DFT results

When the reaction Ti(CH3)Cl3* → Ti(CH2)Cl3* + H* on Al-terminated γ-TiAl(110) precovered with 6.6 C2H5 per nm² (1.37 nm² cell) is calculated with RPBE//rev-vdW-DF2 (remark: the surface itself rearranges; the layer rearranges into a higher form than its reference, and a lower one may exist; may include a further rebuilding of the surface), the energy of the transition state relative to the gas-phase reactant is 3.93 eV.